First-principles data

| compound | system | functional | distance between cadmium and the coordinating oxygen of the ligand [Å] | shortest Cd–O_w bond distance [Å] | largest Cd–O_w bond distance [Å] |
|---|---|---|---|---|---|
| aqueous [Cd(H3SiO4)(H2O)5]⁺ | octahedral, singlet, ligand bound by 1 O, protonated at O ×3; ligand, in any protonation state: silicate | B3LYP-D4/C-PCM with no outer waters | 2.198 | 2.352 | 2.397 |